Computed values

r2SCAN predicts that Hf₂CoIn (C2/m, monoclinic) has an avg. Bader vol. (Hf) of 16.5 Å3, an avg. Bader vol. (Co) of 17.6 Å3 and an avg. Bader vol. (In) of 26.5 Å3.